crystal	system	theory	remark	net W growth per cycle at 300 °C [atoms/nm²]
thermal ALD of W on W(110) using WCl6 and (CH3)2NNH2	doses: 10 Pa for 2 s then 100 Pa for 10 s, with 5 s purges	a mean-field microkinetic model on r2SCAN+rVV10//rev-vdW-DF2 (worse than guessing on published processes)	this model missed its lab check; saturation is unsure, as dense layers rebuild the surface; no growth of W, with solid WCl2 favoured; that may be false, as this functional puts deposition too far uphill	0.00